Q: What does r²SCAN with HSE06 band edges give for Cr3Si on InAs(001) (remark: this method failed a lab check: a barrier's change between two contacts on one III–V crystal; this method failed a lab check: a barrier's change between two nitrides or other such compounds on Si or Ge)?
A: The electron Schottky barrier is -0.513 eV and the hole Schottky barrier is 0.762 eV.

Q: What does r²SCAN+rVV10 with HSE06 band edges give for Sb(0001) deposited on CaI2(0001) (remark: this method failed a lab check: a barrier's change between two metals on one substrate)?
A: The electron Schottky barrier is 1.82 eV and the hole Schottky barrier is 2.46 eV.

Task: estimate the r²SCAN+rVV10 with HSE06 band edges result for Ga(001) deposited on hexagonal BN(0001) (remark: this method failed a lab check: a barrier's change between two metals on one substrate).
Answer: electron Schottky barrier 2.61 eV and hole Schottky barrier 2.91 eV

Q: What does r²SCAN+rVV10 with HSE06 band edges give for Au(100) deposited on monoclinic ZrO2(11-1), lattice match 2 (remark: this method failed a lab check: a barrier's change between two metals on one substrate)?
A: The electron Schottky barrier is 2.01 eV and the hole Schottky barrier is 3.19 eV.
Measurements on Au on ZrO2 find a Schottky barrier for electrons of 3.5 eV (ALD film on (100) Si, internal photoemission).

Q: What does r²SCAN+rVV10 with HSE06 band edges give for Pd4Se(100) deposited on InF3(0001), lattice match 2 (remark: this method failed a lab check: a barrier's change between two metals on one substrate)?
A: The electron Schottky barrier is 1.61 eV and the hole Schottky barrier is 4.82 eV.

Q: What does r²SCAN+rVV10 with HSE06 band edges give for Fm-3m NbC(100) on F-43m GaN(100) (remark: this method failed a lab check: a barrier's change between two metals on one substrate)?
A: The electron Schottky barrier is 1.70 eV and the hole Schottky barrier is 1.31 eV.

Task: estimate the r²SCAN+rVV10 with HSE06 band edges result for Co2FeAl(100) deposited on PrOCl(001) (remark: this method failed a lab check: a barrier's change between two metals on one substrate; 4f levels left out).
Answer: electron Schottky barrier 1.64 eV and hole Schottky barrier 4.25 eV

Q: What does r²SCAN+rVV10 with HSE06 band edges give for P6/mmm LaZn5(10-10) on Fm-3m CaO(100), fit 2 (remark: this method failed a lab check: a barrier's change between two metals on one substrate)?
A: The electron Schottky barrier is 1.97 eV and the hole Schottky barrier is 3.34 eV.